DFT results

S-decorated V_O near the interface between the (100) face of orthorhombic Hf0.5Zr0.5O2 and amorphous SiO2, 0.7 Å into the orthorhombic Hf0.5Zr0.5O2 from interface 1 by HISS (remark: one site in one model; not checked against measurements) -> E_bind of S (isolated-atom reference, positive = stable against loss of the atom), same charge +1 with and without the atom 2.07 eV, E_bind of S (isolated-atom reference, positive = stable against loss of the atom), same charge 0 with and without the atom 5.02 eV, binding energy (positive if bound) relative to a free S atom (Fermi level at the CBM of orthorhombic Hf0.5Zr0.5O2) 5.02 eV
4-layer GaS with layers AbbA, BccB, AbbA, BccB from the bottom, anions on the capital-letter sites, sites lettered from the bottom, anions in capitals by rev-vdW-DF2 (remark: not checked against measurements; this method probably binds layers somewhat too strongly) -> binding energy per pair of adjacent layers 15.89 meV/Å^2
diamond-cubic Ge (space group Fd-3m, No. 227), Co substitutional (Co(Ge)), at the measured lattice, charge -2, spin 3/2, about Td symmetry, nucleus: Ge with 4 Ge at 2.44 to 2.46 Å, 3.97 Å from the atom with the most spin, mean of 12 alike by DFT-HSE06 (remark: the isotropic part lacks core polarization) -> a_iso(⁷³Ge) -4.06 MHz, uniaxial part (A∥ − A_iso)/2 of the Ge-73 hyperfine tensor -0.21 MHz
ZrSiO4 (space group I41/amd), F on O's site next to interstitial H, charge 0, C1 symmetry, local vibrational mode: the 4th highest of 4, a bend or wag of H across its bond to Si, in a phonon gap by DFT-r2SCAN -> fractional contribution of the defect's hydrogen atom to the kinetic energy of the mode 0.55, squared amplitude of the normalized mass-weighted eigenvector on a nearby O atom (larger value of 2 such atoms) 0.12, fraction of the mode's kinetic energy on a Si atom 1.46 Å from the defect's H atom 0.10, fraction of the mode's kinetic energy on a nearby O atom (smaller contribution of 2 such atoms) 0.09, modal KE fraction (O neighbour, 2.53 Å from defect F) 0.04, angle between the c axis and the displacement of the defect H atom 41 deg
atomic F adsorbed on Al/Ru-terminated RuAl(110) by RPBE//rev-vdW-DF2 (remark: the same calculation in rev-vdW-DF2 missed its lab check on binding energies) -> G_ads (harmonic), 10 Pa, 200 °C -3.20 eV, G_ads (harmonic), 10 Pa, 300 °C -3.00 eV, G_ads (harmonic), 10 Pa, 400 °C -2.80 eV
Al3Ni2 (space group P-3m1, No. 164), Ga diffusion via vacancies, on Al's site, paired with a vacancy of Al by optB86b-vdW on r2SCAN geometries (remark: not checked against measurements; an upper bound; activation energies built on it missed their lab check) -> in-plane migration barrier, (001) plane 0.64 eV, upper bound on the migration barrier for three-dimensional diffusion 0.98 eV, maximum saddle-point energy of the dopant-moving jumps, with the lowest dopant–vacancy pair as zero 0.43 eV
ordered Mg0.75Cd0.25Te (space group P-43m, No. 215), As incorporated on the Mg sublattice (As(Mg)), an ordered alloy by DD-RSH-CAM -> shortest As–Mg bond length, q = -3 2.56 Å, arsenic displacement from the lattice site in the -3 charge state 2.14 Å
zinc blende Si0.5Ge0.5, Ag incorporated on the Si sublattice (Ag(Si)), an ordered alloy, charge 0, spin 1/2, about Cs symmetry by DFT-HSE06 (remark: not the lowest state that a search found; not HSE06's ground state; may be spin-contaminated; sensitive to the k-mesh) -> total spin population on the Ag atoms 0.14 electrons, total spin population on the Ge atoms 0.60 electrons, total spin population on the Si atoms 0.26 electrons
Si2H6 adsorbed on Co/Si-terminated CoSi(100) precovered with 3.4 CH2CHCH2 per nm², 1.17 nm² cell by rev-vdW-DF2 (remark: this method missed its lab check on clean surfaces; the layer rearranges into a higher form than its reference, and a lower one may exist; an adsorbed state may be short-lived; it may split as it lands) -> ΔE_ads (negative for stable adsorption) -1.68 eV, change in adsorption energy relative to the clean surface (positive = weaker binding) 0.58 eV
bare (-111) surface of monoclinic ZrO2, band of the skeletal bend at N bonded to two C and two Zr (mixed with the antisymmetric Zr-N stretch of N bonded to two C and two Zr; skeletal bend at Zr bonded to N and six O; the lower in wavenumber of 2 such; one mode per cell) at the reacting site after the step SiMe3(NMe2) → SiMe3* + NMe2*, 1.3 nm² cell by rev-vdW-DF2 (remark: such values missed their lab check in r2SCAN+rVV10; the product may have lower forms; less sure, as it couples to atoms that were held) -> harmonic vibrational frequency 359 cm-1
monoclinic HfO2, Sc–Sc complex (Sc(Hf)–Sc(Hf)), charge -1, spin 1/2, about C1 symmetry, nucleus: Hf with 7 O at 2.04 to 2.23 Å, 2.21 Å from the atom with the most spin by r2SCAN on HSE06 geometries (remark: this charge is never the stable one; the isotropic part lacks core polarization) -> Hf-177 isotropic HFCC -16.2 MHz, axial part (A∥ − A_iso)/2 of the ¹⁷⁷Hf hyperfine tensor -0.65 MHz
wurtzite AlN, Ga–Li complex (Ga(Al)–Li(Al)), charge 0, spin 1, about Cs symmetry, nucleus: Al with 4 N at 1.87 to 1.92 Å, 1.92 Å from the atom with the most spin by DD-PBE0 on HSE06 geometries -> ²⁷Al C_Q 6.27 MHz, Voronoi spin population of the atom 0.000 electrons
aqueous cleavage of the Si-N bond of Si(OSi(OH)3)(OH)2-NHSiH3 (a cluster model of nitride with silica on it) by water (helped by NH3), 3 further explicit waters, etchant at 1 mol/L, associative path by PBE0-D3(BJ)/SMD//B3LYP-D4 (remark: this method missed its lab check; the change with temperature is unreliable; ωB97M-V's Si-N barriers are far below those from measured etch rates) -> log10 of the Eyring rate constant per bond (s⁻¹) at 80 °C and 1 M etchant 3.5
a C dangling bond (backed by three Si) with added Cl near the interface of Al2O3 on 4H-SiC(0001), 1.0 Å into the 4H-SiC from interface 2, the C face, (000-1), of 4H-SiC against Al2O3 by DFT-HSE06 (remark: one site in one model) -> net spin magnetic moment in charge state -1 1 μ_B, nearest-neighbor distance of the Cl atom, to C, charge state -1 1.816 Å, q_IAO(Cl), charge state -1 0.11 e, maximum Hirshfeld spin moment on a single atom (C), charge state -1 0.56 μ_B
O DB with three Hf back bonds near the amorphous HfO2/monolayer MoS2 interface, 1.8 Å into the amorphous HfO2 from interface 1, total charge 0, reaction: O-H → bare O + H on a nearby anion by r2SCAN+rVV10 (remark: one path at one site in one model; not checked against measurements) -> activation barrier in the forward direction 0.69 eV, reverse activation energy 1.12 eV, total-energy change from initial to final state -0.43 eV
amorphous indium gallium zinc oxide with an atomic ratio of In:Ga:Zn = 3:2:1, In atom (bonded to 5 O; to 6 O without the defect; 2.58 Å from the defect) at an O vacancy with two H 2.1 and 4.1 Å away (charge +2; as one H on metal and a hydroxyl; the missing O was bonded to 1 In and 2 Ga; the metals nearest to the vacant site are Ga at 2.4 Å, In at 2.5 Å, Ga at 2.6 Å, In at 3.2 Å and In at 3.3 Å) by LAK on r2SCAN geometries (remark: such values missed their lab check, which had only other elements; a learned potential made the glass) -> quadrupole coupling constant C_Q of ¹¹⁵In -150 MHz
gas-phase addition MoO2(acac)2 + BH3 → MoH(O)(BH2O)(acac)2, acac: acetylacetonate by r2SCAN-D4//ωB97X-D3(BJ) (remark: not checked against measurements) -> enthalpy of the singlet transition state for step 1 of 2 relative to the separated reactants at 298 K -56.9 kJ/mol
Re on Sn's site in free-standing monolayer 1T-SnS2 by dielectric-dependent range-separated hybrid r2SCAN (remark: the defect holds the carrier little better than the perfect sheet does; such values missed their lab check) -> double donor level (2+/+) above E_v 0.34 eV, double donor level (2+/+) below E_c 3.25 eV, ε(+2/+1) − E_vac -7.69 eV
[Ti(C2H6O7P2)(H2O)4]⁺(aq), octahedral, doublet, ligand bound by 2 phosphoryl O, protonated at alcohol O and phosphoryl O ×2; ligand, in any protonation state: 1-hydroxyethane-1,1-diphosphonate by B3LYP-D4/C-PCM with no outer waters -> highest harmonic vibrational frequency 3820 cm-1
V_O with added N near the a-La2O3/a-SiO2 interface, 1.8 Å into the amorphous La2O3 from interface 1 by DFT-HSE06 (remark: one site in one model; this method missed its lab check) -> one third of the trace of the 14N hyperfine tensor A, atom with the most spin, charge state 0 13.8 MHz
HfS2:As (space group P-3m1) with As substituting 1.04% of S, [As_S] = 3.1×10²⁰ cm⁻³, bulk layered crystal, periodic array of neutral dopants, at the undoped r2SCAN+rVV10 lattice, no spin-orbit coupling by TASK on r2SCAN+rVV10 geometries (remark: not checked against measurements; other states lie between the host-like edges) -> computed HOMO–LUMO gap of the doped supercell over the sampled k-points 0.536 eV
a-Y2Si2O7, reaction Si-O + HF → Si-F + H-O of one molecule with one Si-O bond, at one 1.64 Å bond picked as typical, with the attacked Si bonded to 4 O, and the leaving O to 2 Si at an angle of 134° to the bond by r2SCAN+rVV10 (remark: this method missed its lab check on reaction energies; a learned potential made the glass; the search is unsure in glasses with a metal) -> reaction energy relative to the gas-phase molecule and the pristine glass (negative = exothermic) 0.52 eV
Rh (fcc) sigma-9 (221)[1-10] symmetric tilt boundary containing Mg, substituting for Rh 1.7 Å from the boundary plane, one solute atom per 0.87 nm² by DFT-r2SCAN (remark: this method missed its lab check) -> segregation energy from substitutional solution in bulk rhodium (negative when the solute is bound) -0.12 eV
NH2/NH-terminated β-Si3N4(0001) (6.0 NH2 nm⁻², 6.0 NH nm⁻²), band of the Si-Cl stretch of Cl bonded to Si (one mode per cell) at the reacting site after the step N-H* + SiMe3Cl → N-SiMe2Cl* + CH4, 1.5 nm² cell by r2SCAN+rVV10 (remark: the product may have lower forms; less sure, as it couples to atoms that were held) -> contribution of the assigned motion to the band 70 %
elementary step SiH2Br2* → SiHBr2* + H* on the Si-terminated (210) surface of HfSi (cell with b < c < a) by optB88-vdW//rev-vdW-DF2 (remark: the same calculation in rev-vdW-DF2 missed its lab check; it probably has a faster way to split) -> activation energy from the adsorbed reactant 0.48 eV, transition-state energy referenced to the vapour-phase reactant -1.52 eV
α-cristobalite SiO2(101) with 4.9 single silanols per nm², reaction O-H* + Ni(dmap)2 → O-Ni(dmap)* + Hdmap (first ligand exchange; dmap = 1-dimethylamino-2-propoxo), 1.63 nm² cell by transition-state theory on RPBE//r2SCAN+rVV10 (remark: r2SCAN+rVV10 missed its lab check on barriers; a lower path may exist; a spin crossing wasn't calculated) -> log10(k/s⁻¹) from the adsorbed state at 100 °C 3.1, log10(k/s⁻¹) from the adsorbed state at 200 °C 5.2, log10(k/s⁻¹) from the adsorbed state at 300 °C 6.6, log10(k/s⁻¹) from the adsorbed state at 400 °C 7.5
fluorinated (110) surface of rutile SnO2 with 4.7 terminal and 4.7 bridging F atoms per nm², Mo atom (in Cl2MoO2; bonded to 2 O and 2 Cl, and to 2 F of the surface) of reacted MoO2Cl2 (turned into Cl2FMoO2 (with F from the slab, on F and Sn)), coverage 0.78 per nm² by r2SCAN ΔSCF on r2SCAN+rVV10 geometries (remark: not checked against measurements; other products may be lower; less sure for a transition metal in a compound) -> ΔBE(Mo 3d5/2) vs. Mo bonded to 2 O and 2 Cl in MoO2Cl2(g) -0.22 eV, Mo 3d5/2 core-level shift excluding final-state screening (vs. Mo coordinated to 2 O and 2 Cl in MoO2Cl2 gas) 1.23 eV, core-hole screening contribution to the Mo 3d5/2 BE shift (referenced to Mo with 2 O and 2 Cl bonded neighbors in MoO2Cl2 vapor) -1.45 eV
CoSi2 (space group Fm-3m), Bi on Si's site, rich limits set by the pure elements or spontaneous vacancies, ignoring other compounds by PBEsol on r2SCAN geometries (remark: not checked against measurements) -> solution energy of Bi under Co-rich conditions, relative to bulk Bi 2.45 eV, solution energy of Bi under Si-rich conditions, relative to bulk Bi 3.32 eV
Ge–H bond of the SiGe model cluster Ge(SiH3)3–H oxidized by aqueous H2O2 in the presence of NH3, 3 further explicit waters, etchant at 1 mol/L, its parts already together, one-step oxidation by ωB97M-V/SMD//B3LYP-D4 (remark: this method missed its lab check) -> ΔE_elec of the reactant complex vs. separated reactants -25.7 kJ/mol, E_elec(PC) rel. to isolated reactants -378.0 kJ/mol
gas-phase dissociation SiH(NMe2)⁺ → SiH + NMe2⁺ (rearranged) by ωB97M-V//ωB97X-D3(BJ) (remark: not checked against measurements) -> reaction energy for dissociation at 0 K 1.76 eV
MoSi2 (space group I4/mmm, No. 139), S interstitial defect (S(i)), most stable site, S next to 3 Si and 3 Mo, host Si displaced off the lattice sites, S taken from H2S with release of H2 by DFT-r2SCAN (remark: not checked against measurements) -> solution energy E_sol excluding zero-point energy 6.71 eV, ZPE-corrected solution energy 6.65 eV
interstitial O near the interface of Hf0.5Zr0.5O2/SiO2 on Si(001), 0.2 Å into the amorphous SiO2 from interface 3, the second interface of SiO2 with Hf0.5Zr0.5O2, bonded to 1 Hf + 2 Si at charge -2, Fermi level at the VBM of Si, against O2 molecules by HISS (remark: one site in one model; not checked against measurements) -> formation energy for a defect charge of -2 -1.36 eV